Calculated properties

With r²SCAN's bands fitted to HSE06's (with spin-orbit coupling), we obtain for β-Zr₂N₂S a band gap used in the calculation (HSE06 with spin-orbit coupling) of 1.43 eV. With r²SCAN's bands fitted to HSE06's (with spin-orbit coupling), we obtain for chalcopyrite CdSiSb₂ a band gap used in the calculation (HSE06 with spin-orbit coupling) of 0.84 eV. With r²SCAN's bands fitted to HSE06's (with spin-orbit coupling), we obtain for BaAg₂GeS₄ [P3₁21] a band gap used in the calculation (HSE06 with spin-orbit coupling) of 2.33 eV. With r²SCAN's bands fitted to HSE06's (with spin-orbit coupling), we obtain for RaNb₈O₁₄ [Pbam] a band gap used in the calculation (HSE06 with spin-orbit coupling) of 0.86 eV. Calculations on Bi₂OS₂ [P4/nmm] (temperature: 900, bands: hse06, carriers: holes, doping: 19) with r²SCAN's bands fitted to HSE06's (with spin-orbit coupling) yield a band gap used in the calculation (HSE06 with spin-orbit coupling) of 0.58 eV. Calculations on TiGe2O6 [P42/mnm] (temperature: 900, bands: hse06, carriers: holes, doping: 19) with r²SCAN's bands fitted to HSE06's (with spin-orbit coupling) yield a band gap used in the calculation (HSE06 with spin-orbit coupling) of 3.26 eV. With r²SCAN's bands fitted to HSE06's (with spin-orbit coupling), we obtain for AgMg2GaS4 [Pmn21] (temperature: 600, bands: hse06, carriers: holes, doping: 19) a band gap used in the calculation (HSE06 with spin-orbit coupling) of 3.42 eV. Calculations on alpha-scandium oxyhydroxide with r²SCAN's bands fitted to HSE06's (with spin-orbit coupling) yield a band gap used in the calculation (HSE06 with spin-orbit coupling) of 6.54 eV. With r²SCAN's bands fitted to HSE06's (with spin-orbit coupling), we obtain for ordered Bi₂Te₁.₅Se₁.₅ [R3m] a band gap used in the calculation (HSE06 with spin-orbit coupling) of 0.11 eV. Calculations on As₂OSe₂ [P1̄] with r²SCAN's bands fitted to HSE06's (with spin-orbit coupling) yield a band gap used in the calculation (HSE06 with spin-orbit coupling) of 1.58 eV. Calculations on Ge₃TeSe₂ [P3m1] with r²SCAN's bands fitted to HSE06's (with spin-orbit coupling) yield a band gap used in the calculation (HSE06 with spin-orbit coupling) of 0.55 eV. With r²SCAN's bands fitted to HSE06's (with spin-orbit coupling), we obtain for K₃Cd₂SbO₆ [C2/m] (temperature: 300, bands: hse06, carriers: electrons, doping: 19) a band gap used in the calculation (HSE06 with spin-orbit coupling) of 3.32 eV.